Computed values

Compound & Symmetry & Case & Theory & Remark & Result \\
\hline
amorphous Al2O3 between TaN(001) electrodes with 4.8 more O per nm² & - & Ta atom (bonded to 1 O at 2.08 Å, 5 N at 2.13 to 2.36 Å and 1 F at 2.18 Å; bonded to the added F; in the electrode's outer plane) at interstitial F (2.0 Å into the amorphous Al2O3 from the electrode's outer plane) in a stack & r2SCAN ΔSCF & atoms' shifts narrowly missed their lab check; one small model of the interface; the stack has a lower, rebuilt form & change in the same atom's Ta 4f binding energy on introducing the defect 0.12 eV \\
baddeleyite (ZrO$_2$) & - & Ta–H complex (Ta$_{Zr}$–H$_{i}$), charge 0, atom: Ta with 1 H at 1.75 Å and 7 O at 1.96 to 2.31 Å, part of the defect & r2SCAN ΔSCF & such values missed their lab check, which had only other elements; the frozen core may make Ta's shifts 10 to 20% too large & Ta 4f XPS chemical shift vs. Ta on the Zr site (q = +1) -1.01 eV; initial-state Ta 4f binding-energy shift with respect to the Ta_Zr defect with charge +1 -0.90 eV; core-hole screening contribution to the Ta 4f binding-energy shift with respect to substitutional Ta_Zr with charge +1 -0.11 eV \\
molybdenite (MoS$_2$) & P6$_3$/mmc & Ta–H complex (Ta$_{Mo}$–H$_{i}$), 2H polytype, at the measured lattice, charge 0, atom: Ta with 1 H at 1.92 Å and 6 S at 2.42 to 2.47 Å, part of the defect & HSE06 ΔSCF on r2SCAN geometries & such values missed their lab check, which had only other elements; the frozen core may make Ta's shifts 10 to 20% too large & Ta 4f XPS chemical shift vs. Ta on the Mo site (q = -1) 0.71 eV \\